| formula | space group | case | theory | remark | result |
|---|---|---|---|---|---|
| breakup of surface-bound TiNBr3 into surface-bound TiBr3 and N fragments on (100)-oriented, N/Ti-terminated TiN | - | - | optB88-vdW//rev-vdW-DF2 | this method puts whole depositions too far uphill | reaction energy (each species adsorbed separately) 2.58 eV |
| gas-phase reaction GeCl2(OiPr)2 → GeCl(OiPr)2 + Cl | - | - | r2SCAN-D4//PBE0-D3(BJ) | - | bond dissociation enthalpy at 298 K 380.1 kJ/mol |
| NiZnSb | F-43m | r2SCAN structure | r2SCAN+SOC + Boltzmann transport with a constant relaxation time | the same calculation in r2SCAN missed its lab check on Hall coefficients for a constant mean free path | ordinary weak-field Hall coefficient at 295 K (negative if electron-like) 1.32 ×10⁻¹⁰ m³/C |
| pristine C54-TiSi2(001) | - | reaction Hf(NMe2)4 → C8H23HfN4* + H* (by C-H scission; Hf(NMe2)4 = tetrakis(dimethylamido)hafnium) at a full inhibitor layer of butanal (bound by butanal → C4H7O* + H*; 3.8 per nm²), less one molecule per cell,, 1.57 nm² cell | r2SCAN+rVV10 | not checked against measurements; a product has no bond to the surface, and might desorb; the inhibitors move aside, over an unknown barrier; the slab has a lower form | reaction energy (from the separated reactants to the adsorbed products) 0.13 eV |
| O-vacancy defect near the interface of an amorphous Al2O3 film on amorphous InGaZnO4 | - | 6.6 Å into the amorphous InGaZnO4 from interface 2, at a site bonded to 2 Ga + 1 In + 1 Zn | HSE06 | one site in one model; includes a wider rearrangement of the stack; not converged with the cell's size; a lower structure may be missing; this method missed its lab check | effective correlation energy U (charge +1) -0.51 eV |
| an O dangling bond (backed by one Si) with added H near the interface of SiO2 on Si(001) (model 3) | - | 5.4 Å into the amorphous SiO2 from interface 1 | HSE06 | one site in one model | net spin moment (charge state 0) 0.00 μB |
| a-In-Ga-O (cation ratio In:Ga = 3:1) | - | O atom (bonded to 4 In; to 3 In without the defect; 2.58 Å from the defect) at interstitial H (charge -1; as a hydroxyl; nearest metals In at 2.5 Å, In at 2.5 Å, In at 2.8 Å, In at 3.0 Å and In at 3.1 Å) | LAK on r2SCAN geometries | such values missed their lab check; a learned potential made the glass; it may ionize in a larger cell; metals trap two of the electrons, and in HSE06 such forms are almost never as stable as charge +1; includes a lasting rearrangement of the glass | quadrupole coupling C_Q of ¹⁷O -2.41 MHz |
| non-crystalline InGaZnO4 | - | O atom (bonded to 1 In, 1 Ga and 1 Zn; 3.92 Å from the defect) at an O vacancy holding two H (charge 0; as two H on metals; the missing O was bonded to 1 Ga and 2 Zn; nearest metals Zn at 1.5 Å, Zn at 2.7 Å, Zn at 2.8 Å, Zn at 3.5 Å and Ga at 3.5 Å) | HSE06 on r2SCAN geometries | such values missed their lab check; a learned potential made the glass; the structure isn't a minimum in HSE06; includes a lasting rearrangement of the glass | quadrupole coupling C_Q of ¹⁷O 5.34 MHz |
| dissociation of adsorbed CH2N into adsorbed CH2 and N on the Co/Si-terminated CoSi(100) surface | - | - | harmonic transition-state theory on rev-vdW-DF2 | this method missed its lab check on barriers | log10 of the forward rate constant in s⁻¹ (200 °C) -1.2; log10 of the forward rate constant in s⁻¹ (300 °C) 1.3; log10 of the forward rate constant in s⁻¹ (400 °C) 3.1; log10 of the backward rate constant in s⁻¹ (300 °C, per site at unit coverages) 4.3 |
| intermetallic NiAl | Pm-3m, #221 | interstitial bromine diffusion | r2SCAN+rVV10 + harmonic transition-state theory on rescaled r2SCAN geometries and vibrations | not checked against measurements; the small cell strains the interstitial, raising its energy; the small cell strains the saddle, raising its energy; most of the impurity would be trapped at vacancies, so a measured diffusivity would be lower | log10 of the diffusivity in m²/s (100 °C) -12.2; log10 of the diffusivity in m²/s (400 °C) -10.0; log10 of the diffusivity in m²/s (800 °C) -8.9; activation energy of diffusion (Arrhenius slope at 400 °C) 0.38 eV; log10 of the diffusion prefactor D0 in m²/s (400 °C) -7.2 |
| the aqueous equilibrium C3H6NO3⁻ ⇌ C3H5NO3²⁻ + H⁺ | - | ligand, in any protonation state: L-serinate | ωB97M-V/SMD//B3LYP-D4 with 12 explicit outer waters | the method's mean absolute error on like measurements is 1.1 log units | pKa at 25 °C 15.4; standard Gibbs energy of reaction at 25 °C 87.8 kJ/mol |
| W:Hf0.5Zr0.5O2, tetragonal P42/nmc, 12.5% cation-site substitution with 6.25% cation-site vacancies as charge compensation | - | stress-free, one quasi-random Zr14Hf12W4O64 cell | HSE06 on r2SCAN+rVV10 geometries | not checked against measurements; the tetragonal cell is distorted, and is tetragonal only on average | calculated band gap (counting any defect levels) 4.02 eV |
| zinc-blende Si0.5Ge0.5 | F-43m, #216 | germanium vacancy defect, an ordered alloy, charge -1, spin 1/2, about Cs symmetry, nucleus: Si with 3 Ge at 2.42 to 2.46 Å, with the most spin | PBEsol on HSE06 geometries | a lower, rearranged state exists; the state is in doubt; the ground state is unsure; the isotropic part lacks core polarization | isotropic ²⁹Si hyperfine coupling a -313 MHz; axial ²⁹Si hyperfine coupling b (A∥ = a + 2b) -18.6 MHz |
| SiGe (F-43m) with Sb on 1.56% of the Ge sites (3.7×10²⁰ cm⁻³) | - | ordered alloy, periodic array of neutral dopants, at the undoped r2SCAN lattice, no spin-orbit coupling | TASK on r2SCAN geometries | not checked against measurements | Fermi level above the conduction band edge 0.143 eV |
| the aqueous oxidation of the Ge-Ge bond of GeH(SiH3)2-GeH3 (a cluster model of SiGe) by peracetic acid | - | 3 further explicit waters, etchant at 1 mol/L, one-step oxidation | ωB97M-V/C-PCM//B3LYP-D4 | this method missed its lab check; B3LYP-D4 and ωB97M-V disagree, so the saddle may be misplaced; probably too high, as this functional overestimates saddles with a long O-O bond; ωB97M-V's barriers for Ge and SiGe are far above those from measured etch rates | Gibbs energy barrier at 25 °C (largest rise from the reactants or any minimum reached first) 167.0 kJ/mol; log10 of the Eyring rate per bond in s⁻¹ (25 °C, 1 mol/L of etchant) -16.5 |
| a-In-Zn-O (cation ratio In:Zn = 5:1) | - | O atom (bonded to 1 In and 2 Zn; 3.29 Å from the defect) at interstitial H (charge +1; as a hydroxyl; nearest metals Zn at 2.6 Å, In at 2.7 Å, Zn at 2.8 Å, In at 2.9 Å and In at 3.2 Å) | HSE06 on r2SCAN geometries | such values missed their lab check; a learned potential made the glass | quadrupole coupling C_Q of ¹⁷O 5.54 MHz |
| ZrMoSi (zirconium molybdenum silicide) | Pnma, #62 | r2SCAN structure, axes b < a < c | r2SCAN+SOC | - | ballistic conductance per area (across the (111) plane) 0.314 ×10¹⁵ S/m² |
| single F-for-O substitution in an amorphous oxide with cation composition In:Ga:Zn = 2:2:1 | - | at an O site originally bonded to Ga at 1.83 Å, Ga at 1.99 Å, In at 2.14 Å | HSE06 | a learned potential made the glass; not checked against measurements; one site in one model | transition level below conduction band (+1/-1) -0.84 eV |
| Ge | - | tantalum at an interstitial site, in the lowest form on its migration path | HSE06 | the same calculation in r2SCAN missed its lab check | isotropic principal value of the elastic dipole (positive if it expands the crystal) (charge +2, Fermi level at the valence band top) 7.8 eV |
| amorphous Al2O3 surface bearing 7.2 OH groups per nm² | - | MoO2Cl2 adsorbed on a full inhibitor layer of benzenethiol (bound by PhSH + OH* → C6H5S* + H2O; 2.7 per nm²), 1.11 nm² cell | rev-vdW-DF2//r2SCAN+rVV10 | not checked against measurements; one patch of a glass that a learned potential made; the slab has a lower form | molecular adsorption energy (negative if bound) -1.02 eV |
| bare W(110) surface | - | Cl atom (bonded to Mo) of intact adsorbed MoO2Cl2, coverage 0.88 per nm² | r2SCAN ΔSCF on r2SCAN+rVV10 geometries | its lab check passed, but had no case like this; partly dissociated, with a bond stretched by over 18%; at best metastable, as a reacted form is lower | core-level Cl 2p3/2 binding energy (from the Fermi level, calibrated to one measured line) 197.81 eV |
| cyclopentadienyl complex [AlCp(CH3CH(CH2)CH3)2] on the (Al,Sc)-terminated Al3Sc(111) facet | - | - | detailed balance with unit sticking on rev-vdW-DF2 | this method missed its lab check on binding energies | log10 of the desorption rate constant in s⁻¹ (200 °C) 2.9; log10 of the desorption rate constant in s⁻¹ (300 °C) 5.8; log10 of the desorption rate constant in s⁻¹ (400 °C) 7.7 |
| pristine Cu(111) | - | (cyclopentadienyl)tris(dimethylamido)hafnium adsorbed on a full inhibitor layer of butyl(dimethylamino)dimethylsilane (bound by SiMe2(nBu)(NMe2) → SiC8H20N* + ½ H2; 1.3 per nm²), less one molecule per cell,, 1.48 nm² cell | transition-state theory on r2SCAN+rVV10 | not checked against measurements; with estimated vibrations | Arrhenius activation energy of molecular desorption (250 °C) 1.17 eV; log10 of the prefactor of molecular desorption in s⁻¹ (250 °C) 19.1; log10 of the rate constant of molecular desorption in s⁻¹ (150 °C) 5.2; log10 of the rate constant of molecular desorption in s⁻¹ (250 °C) 7.9; log10 of the rate constant of molecular desorption in s⁻¹ (350 °C) 9.7 |
| clean Mo(110) surface after addition of 4.8 H/nm² | - | recoil ejection of Mo from the surface, kick along the outward normal to the Mo atom, which has 10 Mo-Mo and 2 Mo-H bonds to the surface and lies 1.10 Å below the highest atom, 0.84 nm² cell at 0 K | r2SCAN molecular dynamics | this method missed its lab check on differences between elements' cohesive energies; it passes close to another atom; from the kinematics of one elastic head-on hit from behind, so not a sputtering threshold | minimum He ion energy to give the threshold recoil 50.8 eV; minimum Ne ion energy to give the threshold recoil 13.6 eV; minimum Ar ion energy to give the threshold recoil 9.42 eV; minimum Kr ion energy to give the threshold recoil 7.85 eV; minimum Xe ion energy to give the threshold recoil 8.01 eV; minimum electron energy to give the threshold recoil 270 keV |
| 5-layer stack of MoS2 in AbA BcB AbA BaB CbC stacking | - | sites lettered from the bottom, anions in capitals | rev-vdW-DF2 | not checked against measurements | valence band maximum relative to the vacuum above -5.449 eV; conduction band minimum relative to the vacuum above -4.518 eV |
| near-interfacial Si DB (back bonds to 2 O and 1 Si) in the SiO2/Si0.75Ge0.25(110) structure with Si0.75Ge0.25 constrained in-plane to the Si lattice | - | 1.4 Å into the amorphous SiO2 from interface 1, total charge 0, reaction: Si• + HCl → Si-Cl + H | r2SCAN+rVV10 | one path at one site in one model; not checked against measurements | forward barrier 0.58 eV; reverse barrier 0.62 eV; reaction energy (final less initial state) -0.05 eV |
| intermetallic CaAu4Cd2 | I4/mmm, #139 | r2SCAN structure | HSE06 | - | ballistic conductance per area (across the (001) plane) 0.484 ×10¹⁵ S/m²; ballistic conductance per area (across the (100) plane) 0.518 ×10¹⁵ S/m²; ballistic conductance per area (across the (110) plane) 0.503 ×10¹⁵ S/m²; ballistic conductance per area (across the (101) plane) 0.485 ×10¹⁵ S/m²; ballistic conductance per area (across the (111) plane) 0.492 ×10¹⁵ S/m² |
| bare, unpassivated (101) surface of the anatase polymorph of TiO2 | - | F atom (bonded to Ti of the surface) of reacted MoF6 (split into F5Mo (on O and Ti) and F (on Ti)), coverage 0.86 per nm² | r2SCAN on r2SCAN+rVV10 geometries | other products may be lower | Bader charge of F (ground state) -0.62 e; Bader charge of F (with the core hole, counting its charge) 0.04 e; adsorbate's gain of Bader electrons with the core hole (which overstates the charge transfer) 0.25 |
| Pt(CH3)* + O* -> Pt(CH2)* + OH* on Pt (111) | - | - | optB88-vdW//rev-vdW-DF2 | this method puts whole depositions too far uphill | reaction energy (each species adsorbed separately) 0.08 eV |
| reaction Rh(C2H4)(Cp)* → Rh(Cp)* + C2H4* on Al/Rh-terminated RhAl(110) | - | - | rev-vdW-DF2 | this method puts whole depositions too far uphill | reaction energy (each species adsorbed separately) -0.48 eV |
| gaseous TeH(iPr) | - | name: hydrido(isopropyl)tellurium | ωB97X-D3(BJ) | - | Hirshfeld charge on the Te atom 0.03 e; Hirshfeld charge on the lone H on the central Te 0.00 e; Hirshfeld charge on the isopropyl ligand -0.03 e |
| Hf0.5Zr0.5O2:(Lu,Ta) in the polar Pca2₁ phase, on 12.5% and 12.5% of cation sites respectively | - | stress-free, one quasi-random Hf12Zr12Lu4Ta4O64 cell, uniform polarization reversal through the tetragonal structure | HSE06 on r2SCAN+rVV10 geometries | - | calculated band gap (at the transition state) 5.39 eV |